Computed values

When the band of the antisymmetric deformation of CH3 bonded to C (4 modes per cell) at the reacting site after the step O-H* + Hf(MeCp)2Me(OMe) → O-Hf(MeCp)2Me* + MeOH on (101) surface of α-cristobalite SiO2 with 4.9 Q³ silanols/nm² (slab model with a cell area of 1.6 nm²) is calculated with PBEsol (remark: such values missed their lab check in r2SCAN+rVV10; the product may have lower forms), the harmonic band position averaged over modes with intensities as weights is 1426 cm⁻¹.

We ran r2SCAN ΔSCF on an O atom (neighbours Zn at 1.87 Å (which has 3 O), Zn at 1.89 Å (4 O), Zn at 1.89 Å (4 O), Zn at 2.20 Å (5 O); 3.66 Å from the defect) at an O vacancy (charge +2; the missing O was bonded to 4 Zn; nearest metals Zn at 2.3 Å, Zn at 2.4 Å, Zn at 2.6 Å, Zn at 3.3 Å and Zn at 3.4 Å) in amorphous Ga-Zn-O with Ga:Zn = 1:5 (remark: not checked against measurements; a learned potential made the glass; without the cell's charged background, about 0.2 eV higher per unit of positive charge) and found that its EB(O 1s) − ⟨EB(O 1s, defect-free film)⟩ is 0.59 eV.

We ran rev-vdW-DF2 with spin-orbit coupling on an AP-stacked CdI2-type ZnBr2-on-SnS2 bilayer in the AbC AcB registry (stacking listed bottom to top, anions in uppercase, layers strained to a common in-plane lattice constant) (remark: not checked against measurements) and found that its valence band maximum at 0.28 of the way from Γ to M relative to the upper vacuum level is -6.848 eV, its proportion of the valence-band-edge state localised in layer 1 from the bottom is 94 %, its proportion of the valence-band-edge state localised in layer 2 from the bottom is 6 %, its E_CBM(M) − E_vac (top side) is -5.338 eV, its layer 1 character of the conduction-band minimum (bottom layer = 1) is 97 % and its layer 2 character of the conduction-band minimum (bottom layer = 1) is 3 %.

We ran HSE06 on the complex formed by the silicon self-interstitial and substitutional antimony in diamond cubic elemental silicon (total magnetization (μB): 0 for q = +3, 1 for q = +2, metastable minimum for q = +2) (remark: the pair isn't bound at some charges; the carrier changes its orbital on the way; such barriers missed their lab check, and real ones can be far lower) and found that its Marcus barrier for conduction-band electron capture by the +3 charge state is 0.32 eV, its Eb,p (classical, CC diagram, q = +2 before capture) is 0.00 eV and its non-radiative hole-capture barrier by Marcus theory, starting from charge state +2 is 0.00 eV.

We ran r2SCAN ΔSCF on r2SCAN+rVV10 geometries on a C atom (bonded to 2 H and 2 C; one of 2 alike) of intact adsorbed (di-sec-butylamino)silane on pristine copper (111) substrate (at a coverage of 1.14/nm²) (remark: not checked against measurements) and found that its core-level C 1s binding-energy shift (relative to C bonded to 2 H and 2 C in gaseous SiH3(NsBu2), after adding the adsorbate-free surface's work function) is -0.80 eV, its initial-state part of the C 1s shift (relative to C bonded to 2 H and 2 C in gaseous SiH3(NsBu2), after adding the adsorbate-free surface's work function) is 1.08 eV and its final-state (screening) part of the C 1s shift (relative to C bonded to 2 H and 2 C in gaseous SiH3(NsBu2), after adding the adsorbate-free surface's work function) is -1.88 eV.

When the first intermediate in the aqueous cleavage of the Si-N bond of SiCl(OH)2-NHSiH3 (a cluster model of nitride with leftover Cl) by HO2⁻ (keeping its O-O bond) (3 further explicit waters, etchant at 1 mol/L, associative path; at this point: adduct) is calculated with B3LYP-D4/C-PCM, the Si–N distance to the leaving group is 1.710 Å.

When an ordered monolayer of the amine C6H7N (R-NH2 → RNH2*, R = phenyl) on wurtzite ZnO, clean (10-10) surface is calculated with optB88-vdW on rev-vdW-DF2 geometries (remark: this kind of calculation missed its lab check), the molecular areal density of lowest energy per molecule (candidates 2.39, 2.98 and 3.98) is 2.39 molecules/nm².

When the recoil ejection of Cl from the surface of (100) surface of molybdenum, initially bare, with 20.2 chlorine atoms added per square nanometer (one trajectory with 5.484 eV imparted along the outward normal to Cl lying 2.27 Å below the uppermost atom and held to the surface by 1 Cl-Mo bond, 0.79 nm² surface cell at 0 K) is calculated with r2SCAN molecular dynamics, the maximum restoring force on the Cl atom is 1.43 eV/Å, the vertical rise Δz of Cl at maximum force is 0.61 Å, the zenith angle of the direction of travel as the ejected Cl clears the surface is 29 °, the in-plane Ek of the Cl recoil as it escapes the surface is 0.31 eV, the slab kinetic energy as the Cl atom clears the surface is 0.47 eV and the greatest atomic displacement in the substrate at the instant the recoiling Cl escapes is 0.71 Å.

When rs-AlN with 25 cation% Mg and 25 cation% Sn (zero stress, one Al24Mg12Sn12N48 special quasirandom structure (SQS)) is calculated with PBEsol (remark: the same calculation in HSE06 missed its lab check), the theoretical VBM–CBM gap (counting any defect levels) is 2.53 eV.

We ran r2SCAN on HSE06 geometries on the complex formed by a nitrogen dopant on an oxygen site and a gallium dopant on a magnesium site in B1 magnesium monoxide (charge +1, spin 1/2, about C2v symmetry, nucleus: O with 1 Ga at 2.06 Å and 5 Mg at 2.11 to 2.18 Å, 2.88 Å from the atom with the most spin, mean of 4 alike) and found that its quadrupolar coupling constant χ of oxygen-17 is -2.25 MHz and its atomic spin population (Voronoi partitioning) is 0.011 electrons.

We ran r2SCAN on r2SCAN+rVV10 geometries on the reaction Zr-O + HBr → Zr-Br + H-O of one molecule with one Zr-O bond in amorphous ZrO2 (at one 2.05 Å bond picked as typical, with the attacked Zr bonded to 7 O, and the leaving O to 3 Zr at angles of 98° and 140° to the bond) (remark: the same calculation in r2SCAN+rVV10 missed its lab check on reaction energies; a learned potential made the glass; other bonds change too; the search is unsure in glasses with a metal; the molecule falls apart with no barrier; the attacked bond doesn't fully break; includes a lasting rearrangement of the glass) and found that its energy change on reaction, starting from the free gas and the gas-free glass (negative when favoured) is 2.49 eV.

When an N vacancy with 2 H atoms added near the interface between Al2O3 and Al0.25Ga0.75N(0001) (in the Al0.25Ga0.75N, 1.5 Å away from interface 1 with Al2O3, gallium face (0001)) is calculated with r2SCAN (remark: one site in one model; not checked against measurements), the total binding energy with respect to 2 isolated H atoms (positive = stable), with the charge state held at 0 is 4.50 eV, the total binding energy with respect to 2 isolated H atoms (positive = stable), with the charge state held at -1 is 5.11 eV, the total binding energy with respect to 2 isolated H atoms (positive = stable), with the charge state held at -2 is 4.85 eV and the total binding energy with respect to 2 isolated H atoms (positive = stable), with the charge state held at -3 is 4.56 eV.

We ran rev-vdW-DF2 on the reaction Co(CO)3(NO)* → Co(CO)3* + NO* on the Al/Co termination of CoAl(110) precovered by CO at 4.4 per nm² (periodic surface cell of 0.91 square nanometres) (remark: this method missed its lab check on clean surfaces' barriers; the saddle has no imaginary mode on a rigid slab; the clean surface's value is doubtful) and found that its TS energy shift, covered minus clean surface, gas-referenced is 0.44 eV.

When the reaction Al(CH3)3* → Al(CH3)2* + CH3* on Al/Sc-terminated Al3Sc(111) precovered with 4.3 N(CH3)2 per nm² (1.16 nm² cell) is calculated with harmonic transition-state theory on optB88-vdW//rev-vdW-DF2 (remark: the same calculation in rev-vdW-DF2 missed its lab check on clean surfaces' barriers; the surface itself rearranges; the saddle has no imaginary mode on a rigid slab; the layer rearranges into a higher form than its reference, and a lower one may exist; the barrier may be too low, as DFT didn't follow the whole path), the log₁₀ of the forward rate constant kf (s⁻¹) at 200 °C is -2.0, the log₁₀ of the forward rate constant kf (s⁻¹) at 300 °C is 0.4 and the log₁₀ of the forward rate constant kf (s⁻¹) at 400 °C is 2.1.

We ran r2SCAN on the complex formed by the oxygen self-interstitial and a gallium dopant on an indium site in bixbyite indium sesquioxide [No. 206] (charge-state-specific ground-state geometry) (remark: not checked against measurements) and found that its relaxation volume in charge state +1 with the Fermi level at the valence band maximum is 1.0 Å^3 and its relaxation volume (charge state +1, electron reservoir at the CBM) is 6.5 Å^3.

When S on O's site next to S on O's site in monoclinic HfO2 [P21/c] (charge -1, spin 1/2, on the O site with 3 Hf at a mean 2.08 Å and the O site with 3 Hf at a mean 2.08 Å, about C1 symmetry, nucleus: Hf with 7 O at 2.04 to 2.20 Å, 4.02 Å from the atom with the most spin) is calculated with HSE06, the atomic spin population (Voronoi partitioning) is 0.016 electrons, the s-orbital spin population in the atom's PAW sphere is 0.001 electrons and the atomic d spin population ρd (PAW sphere) is 0.015 electrons.